We ran rev-vdW-DF2//r²SCAN+rVV10 on the reaction O-H* + MoO2Cl2 → O-MoO2Cl* + HCl at a full inhibitor layer of phenol (bound by phenol + OH* → C6H5O* + H2O; 3.6 per nm²) on amorphous Al2O3 with 7.2×10¹⁴ OH/cm² (in-plane cell area 1.11 nm²) (remark: not checked against measurements; one patch of a glass that a learned potential made; the separated products may be too high; the slab has a lower form) and found that its ΔE, separated reactants → separated products is -0.03 eV.
We ran ωB97M-V without VV10//ωB97X-D3(BJ) on gaseous Nb(NtBu)(NEt2)2 (name: (tert-butylimido)bis(diethylamido)niobium) and found that its dipole moment is 2.18 D.
We ran RPBE-D3//r²SCAN+rVV10 on F2 on freestanding 1L-WSe2 (coverage 0.66 per nm², reacted: split into 2 × F (on Se), 1 F-F bond opened) (remark: not checked against measurements) and found that its reactive adsorption energy from the gas (negative if exothermic) is -1.72 eV.
When a C atom (bonded to H and 2 C; one of 5 alike) of intact adsorbed aniline on a-HfO2 with OH coverage of 6.7 nm⁻² (θ = 0.84 nm⁻²) is calculated with r²SCAN ΔSCF on r²SCAN+rVV10 geometries (remark: its lab check passed, but had no case like this; one small patch, and a learned potential made the glass), the C 1s BE (vs. E_vac of the adsorbate-free surface, one-point calibration to experiment) is 289.46 eV.
We ran transition-state theory on optB88-vdW//r²SCAN+rVV10 on SnCl4 adsorbed on model SiOCH: methylated a-SiO2, 2.8 Si-CH3 nm⁻², 1.4 OH nm⁻² (1.45 nm² supercell, gas pressure 10 Pa) (remark: not checked against measurements; one patch of a glass that a learned potential made; the slab may have a lower form) and found that its log10 θ_eq of the intact molecule at 250 °C, neglecting reactions is -7.4.
When cubic ordered Mg0.5Zn0.5Ag (Fm-3m) (crystal structure from r2SCAN) is calculated with LAK, the product of bulk resistivity and electron mean free path, ρ₀λ, for constant mean free path is 8.79 ×10⁻¹⁶ Ω m².
We ran r²SCAN+rVV10 on r²SCAN geometries on an extra Ru atom in hydrogenated amorphous silicon carbonitride (SiCN:H) with 21% H (charge 0, mean over cells) (remark: not checked against measurements; the glass is a bond-switching model; an electronic state is unsure; the guest binds to a flaw of the glass in some cells; a lower path may be missing) and found that its barrier to diffuse 10 Å from its lowest-energy site is 5.60 eV.
We ran r²SCAN+rVV10//rev-vdW-DF2 on the reaction Ti(CH3CH(CH3)O)3* → Ti(CH3CH(CH3)O)2* + CH3CH(CH3)O* on Si-terminated C49-TiSi2(021) (axes a < c < b) (remark: the same calculation in rev-vdW-DF2 missed its lab check) and found that its E_a from the adsorbed reactant is 0.49 eV.